* H at an interstitial site in amorphous In-W oxide (In:W = 5:1 at. ratio), charge state +1, H forms a hydroxyl on an O with one W (2.16 Å) and two In neighbours (2.24, 2.63 Å), nearest other O 1.97 Å from H: DFT-r2SCAN (remark: a learned potential made the glass; this method's wavenumbers just missed their lab check) harmonic O-H stretching frequency 3584 cm^-1, d(O–H) 0.973 Å, Bader net charge on hydrogen 0.61 e